Calculated properties

When the gas-phase reaction W(nPr)F5 → WF5 + nPr is calculated with a collision-limit estimate on ωB97M(2)//PBE0-D3(BJ) (remark: not checked against measurements), the upper-limit estimate of log10(k∞ / s⁻¹) at T = 200 °C is -1.5, the upper-limit estimate of log10(k∞ / s⁻¹) at T = 300 °C is 2.4 and the upper-limit estimate of log10(k∞ / s⁻¹) at T = 400 °C is 5.1.